At the r²SCAN level, Mo2Pd6Ag in P-6m2 shows an atomic volume of 15.4 Å^3/atom.